DFT results

## Sr2CoO3 (Immm)
DFT (LDA) results
remark: doubtful: it includes the strain energy of another functional's geometry
E_form: -2.5 eV per atom

## YZrGe (P4/nmm)
DFT-PBEsol results
basal-plane resistivity scaling figure of merit (ρ_0λ): 13.63 10⁻¹⁶ Ω m²
ρλ along the c-axis: 27.98 10⁻¹⁶ Ω m²
Poisson's ratio (Voigt–Reuss–Hill average): 0.279
longitudinal wave velocity of the polycrystalline aggregate: 4.893 km/s
transverse acoustic velocity v_T in polycrystalline form: 2.709 km/s
Debye characteristic temperature from elastic data: 318.8 K

## RbBrF2 (P63/mmc), +1% biaxial strain in the (0001) plane
hybrid DFT (HSE06) results
perpendicular strain ε_⊥ along the (0001) normal: -0.953 %

## HgMg3O4 (P-4m2)
AM05 results
hole eff. mass (directional harmonic avg.): 1.161 m_e

## GaAl3N2Sb2 (P3m1)
DFT (r2SCAN) results
E_form: -0.3 eV per atom

## Zr2PdBi3 (P-4m2)
hybrid DFT (HSE06) results
lowest zone-center optical phonon frequency (negative if imaginary): 49.72 1/cm

## Hf4GaGeC2 (P-6m2)
DFT-PBEsol results
DOS near E_F (about ±0.2 eV): 0.328 states/eV per atom
shear modulus (VRH average): 107.7 GPa
Hill Young's modulus E_H: 263.1 GPa
C11: 300.5 GPa
C12: 81.70 GPa
C13: 94.17 GPa

## Fe2Ni4MgHgN2 (I4/mmm)
DFT (r2SCAN) results
atomic volume: 11 Å³/atom